Computed values

DFT (PBEsol) predicts that SnGe4C [#119] (remark: without LO-TO splitting) has a highest phonon wavenumber at q = 0 (without LO–TO splitting) of 462 cm-1.
r2SCAN meta-GGA predicts that a bismuth-on-silicon substitution (Bi_Si) (site 2 of 2) in MoSi7C8 [#119] (1 in every 14 substituted) has a length of lattice vector a of 6.337 Å, a cell parameter along the c axis of 8.955 Å, an average of the 4 shortest interatomic distances from the doping site of 2.176 Å and a relative variation of the volume per atom of 3.705 %.
r2SCAN meta-GGA gives Ru2Cu7Al3 [#156] a length of lattice vector a of 4.107 Å and a cell parameter along the c axis of 10.25 Å.
HSE06 hybrid DFT predicts that a neutral S vacancy (site 4 of 4) in In3GaS4 [Pm] (32-atom cell) has a calculated widest DOS gap near the Fermi level EF of 1.069 eV and a calculated occupied-unoccupied gap of 1.069 eV.
rev-vdW-DF2 predicts that a (110)-oriented film of molybdenum(IV) oxide (around 10 Å in thickness) has a density of states within about 0.2 eV of the Fermi energy of 0.437 states/eV per atom.
r2SCAN+SOC predicts that a strontium-on-indium substitution (Sr_In) in phi-AgIn2 (1 in every 16 substituted) has a substitution energy E_sub of -1.36 eV.
DFT (PBEsol) predicts that the (001) surface of Ti2NbGe6 [C222] (20.2 Å film) has a density of states within about 0.2 eV of the Fermi energy of 0.565 states/eV per atom.
vdW-DF2 gives TiCo2Si [#225] a density of states within about 0.2 eV of the Fermi energy of 0.385 states/eV per atom, a mean Fermi velocity ⟨vF⟩ of 2.709 10⁵ m/s, a spin polarisation near the Fermi level of 42.04 % and a highest spin moment of any atom of 0.971 μ_B.
DFT (PBEsol) predicts that the (010) surface of Sr2Pd2Ga [C2/c] (11.9 Å film) has a surface energy σ of 0.91 J m⁻².
r2SCAN meta-GGA predicts that the (11-20) surface of KAsF6 [R-3m] (7.5 Å film) has an E_vac − E_CBM of 3.37 eV.
r2SCAN meta-GGA gives In6GaBi2(100) surface [#12] (9.2 Å thin film) a mean nearest-neighbour distance of 3.033 Å, a separation of the film's two opposite outermost atomic planes of 7.625 Å and a shortest interatomic distance of 2.896 Å.
r2SCAN+SOC predicts that a neutral tellurium antisite on the molybdenum site (Te_Mo) (site 3 of 4) in Mo4SSeTe6 [#8] (24-atom cell, μi = μi(pure element)) (remark: doubtful: it includes the strain energy of another functional's geometry) has a formation enthalpy of 3.93 eV.